{"formula": "w-Zn0.67Mg0.33O with 4.17% Si and 4.17% compensating vacancies on the cation sublattice", "case": "zero external stress, random alloy modelled by one Zn28Mg16Si2O48 SQS", "xc": "r2SCAN+rVV10", "mean in-plane Born effective charge of Zn (plane normal to c) [e]": 2.00, "mean Z*_33 of Zn (3 ∥ c) [e]": 2.05, "mean in-plane Born effective charge of Mg (plane normal to c) [e]": 1.89, "mean Z*_33 of Mg (3 ∥ c) [e]": 1.98, "mean in-plane Born effective charge of Si (plane normal to c) [e]": 3.15, "mean Z*_33 of Si (3 ∥ c) [e]": 3.19}
{"formula": "Cd-substituted wurtzite ZnS (50% cation-site substitution)", "case": "zero external stress, random alloy modelled by one Zn24Cd24S48 SQS", "xc": "r2SCAN+rVV10", "mean in-plane Born effective charge of Zn (plane normal to c) [e]": 1.99, "mean Z*_33 of Zn (3 ∥ c) [e]": 2.08, "mean in-plane Born effective charge of Cd (plane normal to c) [e]": 2.09, "mean Z*_33 of Cd (3 ∥ c) [e]": 2.18, "mean in-plane Born effective charge of S (plane normal to c) [e]": -2.04, "mean Z*_33 of S (3 ∥ c) [e]": -2.13}